Calculated properties

* amorphous In-Ga-Zn-O (In:Ga:Zn = 1:4:1), O atom (neighbours Ga at 1.85 Å (which has 3 O), Zn at 1.95 Å (4 O), In at 2.06 Å (6 O); 3.23 Å from the defect) at an O vacancy (charge 0; the missing O was bonded to 3 Ga; nearest metals Ga at 1.4 Å, Ga at 1.6 Å, Ga at 2.1 Å, Ga at 2.8 Å and Ga at 3.4 Å), broadening of 1 eV, energy axis shifted so the ZnO peak matches experiment: LAK with a full core hole on r2SCAN geometries (remark: not checked against measurements; a learned potential made the glass) peak absorption cross section at the oxygen K edge (1st peak out of 3) 0.93 Mb, cross section at the 2nd of 3 maxima in the O K-edge NEXAFS 0.58 Mb, O K-edge XANES peak cross-section (peak 3 of 3) 0.54 Mb
* amorphous In-Zn-O with In:Zn = 1:2, O atom (neighbours Zn at 2.04 Å (which has 4 O), In at 2.06 Å (4 O), In at 2.13 Å (4 O); 1.87 Å from the defect) at an O vacancy (charge +2; the missing O was bonded to 4 In; nearest metals In at 2.1 Å, In at 2.2 Å, In at 2.4 Å, In at 2.8 Å and Zn at 3.0 Å), broadening of 1 eV, energy axis shifted so the ZnO peak matches experiment: r2SCAN with a full core hole (remark: not checked against measurements; a learned potential made the glass; includes a lasting rearrangement of the glass) peak absorption cross section at the oxygen K edge (1st peak out of 3) 1.04 Mb, cross section at the 2nd of 3 maxima in the O K-edge NEXAFS 0.83 Mb, O K-edge XANES peak cross-section (peak 3 of 3) 0.48 Mb
* amorphous In-Zn-O with In:Zn = 1:5, O atom (neighbours Zn at 1.91 Å (which has 2 O), Zn at 2.00 Å (4 O), Zn at 2.09 Å (4 O), In at 2.24 Å (6 O); 2.84 Å from the defect) at an O vacancy (charge 0; the missing O was bonded to 1 In and 3 Zn; nearest metals Zn at 1.3 Å, Zn at 1.5 Å, Zn at 2.1 Å, In at 2.6 Å and In at 3.4 Å), broadening of 1 eV, energy axis shifted so the ZnO peak matches experiment: LAK with a full core hole on r2SCAN geometries (remark: not checked against measurements; a learned potential made the glass; includes a lasting rearrangement of the glass) peak absorption cross section at the oxygen K edge (1st peak out of 4) 1.17 Mb, cross section at the 2nd of 4 maxima in the O K-edge NEXAFS 0.80 Mb, O K-edge XANES peak cross-section (peak 3 of 4) 0.49 Mb, O K-edge XAS peak cross-section (peak 4 of 4) 0.41 Mb
* InGaZnO4 (amorphous, low density, 5.24 g/cm³), O atom (of a hydroxyl; neighbours In at 2.20 Å (which has 6 O), In at 2.22 Å (6 O), In at 2.22 Å (6 O); H at 0.982 Å; 0.98 Å from the defect) at interstitial H (charge +1; as a hydroxyl; nearest metals Zn at 2.4 Å, Zn at 2.4 Å, In at 2.7 Å, In at 2.7 Å and In at 2.7 Å), broadening of 1 eV, energy axis shifted so the ZnO peak matches experiment: r2SCAN with a full core hole (remark: not checked against measurements; a learned potential made the glass) peak absorption cross section at the oxygen K edge (1st peak out of 2) 0.88 Mb, cross section at the 2nd of 2 maxima in the O K-edge NEXAFS 1.47 Mb
* amorphous Ga-Zn-O with Ga:Zn = 5:1, O atom (neighbours Ga at 1.83 Å (which has 4 O), Ga at 1.90 Å (4 O), Zn at 1.95 Å (4 O)), undefected host, quenched structure no. 7, broadening width 1 eV, energies corrected to reproduce the experimental peak in ZnO: r2SCAN with a full core hole (remark: not checked against measurements; a learned potential made the glass) σ_peak of the O K-edge absorption (single peak) 1.18 Mb
* amorphous In-Zn-O with In:Zn = 2:1, O atom (neighbours In at 2.14 Å (which has 5 O), In at 2.19 Å (5 O), In at 2.24 Å (6 O), In at 2.28 Å (6 O)), undefected host, quenched structure no. 1, broadening width 1 eV, energies corrected to reproduce the experimental peak in ZnO: r2SCAN with half a core hole (remark: not checked against measurements; a learned potential made the glass) peak absorption cross section at the oxygen K edge (1st peak out of 3) 1.18 Mb, cross section at the 2nd of 3 maxima in the O K-edge NEXAFS 1.11 Mb, O K-edge XANES peak cross-section (peak 3 of 3) 0.50 Mb